We ran r²SCAN+rVV10 on the TlBr (110) [Pm-3m]/Ge (110) [Fd-3m] interface and found that its work of separation is 0.585 J/m², its shortest distance across is 2.58 Å and its interface dipole is -1.05 eV.

When the YGa2 (0001) [P6/mmm]/Rh (111) [Fm-3m] interface is calculated with r²SCAN+rVV10, the work of separation is 4.09 J/m², the shortest distance across is 2.54 Å and the contact potential is -1.40 eV.

When the Mg (0001)/Ti-ended Ti2AlN (0001) (211 MAX type) interface is calculated with r²SCAN+rVV10, the work of separation is 2.67 J/m², the work of adhesion (at most twice the metal's surface energy) is 1.33 J/m², the contact angle is 0 degrees and the spacing is 2.56 Å.

When two-layer CuC6N6H4O2 is calculated with r²SCAN+rVV10, the work of separation is 0.269 J/m², the shear stiffness is 11.0 GPa/nm and the gap between the layers' outermost nuclei is 1.43 Å.

We ran r²SCAN+rVV10 on the AgCuS (010) [Cmcm]/InP (110) [F-43m] interface and found that its work of separation is 0.794 J/m², its shortest distance across is 2.15 Å and its interface dipole is 0.775 eV.

We ran r²SCAN+rVV10 on the CaMg2Sb2 (10-11) [P-3m1]/Al2O3 (0001) [R-3c] interface, fit 2 and found that its work of separation is 1.53 J/m², its shortest distance across is 2.07 Å and its interface dipole is 0.260 eV.

We ran r²SCAN+rVV10 on I-42m Cu2HgGeS4(110) on P2/c ScTaO4(110) and found that its work of separation is 0.609 J/m², its shortest distance across is 1.94 Å and its interface dipole is 0.621 eV.

When the Ag (110) [Fm-3m]/CaPtO3 (010) [Cmcm] interface, fit 3 is calculated with r²SCAN+rVV10 (remark: this method failed a lab check: work of separation), the work of separation is 2.17 J/m².